Calculated properties

compound; system; functional; remark; s contribution to the local spin moment in the PAW sphere [electrons]; atomic p spin population (PAW sphere) [electrons]; n_d↑ − n_d↓ in the atom's PAW sphere [electrons]
InGaZnO4 in the amorphous phase; "Zn atom (neighbours O at 1.95, 1.95, 1.98 and 2.00 Å; nearest metal Zn at 2.93 Å; 4.25 Å from the defect) at an O vacancy (charge +1; the missing O was bonded to 2 Ga and 2 Zn; nearest metals Ga at 1.6 Å, Zn at 1.9 Å, Zn at 2.4 Å, Ga at 2.4 Å and Zn at 3.5 Å)"; LAK on r2SCAN geometries; "a learned potential made the glass; this form is never the stable one in HSE06"; 0.002; 0.004; 0.003